{"compound": "Cd4I3Br3Cl2", "system": "sheet", "method": "PBE+D3", "remark": "doubtful: it includes the strain energy of another functional's geometry", "mixing enthalpy ΔH_mix with respect to Cd2I3Cl and Cd2Br3Cl in the same 2D structure [meV atom⁻¹]": 0.514}